molybdenum cobalt silicide MoCoSi (space group #62) by DFT (r2SCAN) -> G 120 GPa, modulus of elasticity 310 GPa, Poisson coefficient 0.29, ρ_calc 8.13 g/cm3, bulk modulus −V(∂P/∂V) 250 GPa, elastic anisotropy (universal index) 0.65
SrCaCu2Sb2 (space group P-3m1) by DFT (r2SCAN) -> G 38.8 GPa, modulus of elasticity 94.5 GPa, Poisson coefficient 0.22, ρ_calc 5.59 g/cm3, bulk modulus −V(∂P/∂V) 52.3 GPa, elastic anisotropy (universal index) 0.49
Au2Sc6CO (space group #225) by DFT (r2SCAN) -> unscreened Drude plasma frequency ħω_p 2.20 eV, first (lowest) plasmon energy 12.75 eV, solar-weighted absorptance of an optically thick sample 56 %, visible light transmittance of a 10 nm film 30 %, interband ε_2 averaged over 800–2500 nm 17
Ag3TaTe4 (space group P-43m) by r2SCAN+rVV10 -> G 10.5 GPa, modulus of elasticity 27.3 GPa, Poisson coefficient 0.30, ρ_calc 6.57 g/cm3, bulk modulus −V(∂P/∂V) 22.5 GPa, elastic anisotropy (universal index) 0.43
sodium silver zirconium fluoride Na2AgZrF8 (space group #65) by hybrid DFT (HSE06) -> computed lowest direct bandgap 3.08 eV
C9H12LiNO3 (space group #2) by r2SCAN+rVV10 -> electron effective mass m* 3.50 m0
Rh-Sn-Bi compound Rh2SnBi (space group #187) by DFT (r2SCAN) -> spectral width of the indefinite-permittivity range 0.00 eV, interband ε_2 averaged over 800–2500 nm 21
C13H8CuF3N2Se (space group #12) by r2SCAN+rVV10 -> average volume of nitrogen atoms by Bader partitioning 13.6 Å³, average volume of hydrogen atoms by Bader partitioning 6.8 Å³, average volume of copper atoms by Bader partitioning 14.5 Å³, average volume of carbon atoms by Bader partitioning 9.6 Å³, average volume of selenium atoms by Bader partitioning 31.4 Å³, average volume of fluorine atoms by Bader partitioning 16.2 Å³
Bi2MnIrO8 (space group Cmmm) by r2SCAN+U -> DOS(E_F) 0.23 per eV per atom
C4H6CdO2S4 (space group #15) by r2SCAN+rVV10 -> density of states effective mass for electrons 5.1 m0, effective density of states in the conduction band at 300 K 2.9e+20 cm^-3, energy distance from the lowest conduction band to the next 0.02 eV, m_h 3.7 m0, valence band DOS mass 6.1 m0, effective density of states for holes at T = 300 K 3.7e+20 cm^-3
strontium rhodium phosphide Sr3Rh3P (space group #12) by DFT (r2SCAN) -> volume per atom 24.4 A^3/atom
Tl2VTe3O12 (space group R-3m) by DFT (r2SCAN) -> V-site μ_spin magnitude (incl. SOC) 0.72 μB
yttrium iron boride Y3Fe7B2 (space group #166) by DFT (r2SCAN) -> enthalpy of formation -0.13 eV/atom
K2Cr2TiSe6 (space group C2/m) by r2SCAN+rVV10 -> m_e*[100] 1.5 m0, electron m* (∥ b) 1.7 m0, effective mass of electrons along the ab-plane normal 10 m0
hafnium zirconium nitride Hf3ZrN (space group #8) by DFT (r2SCAN) -> elastic constant C46 0.9 GPa
NbNi6Te2 (space group I4mm) by DFT (r2SCAN) -> plasma energy ħω_p 2.94 eV, Fermi velocity v_F (rms) 2.95 ×10⁵ m/s, ρ_0λ product 18.9 ×10⁻¹⁶ Ω m², minimum plasma energy ħω_p 1.94 eV, maximum plasma frequency 3.33 eV, ρλ along the most favorable axis 14.9 ×10⁻¹⁶ Ω m²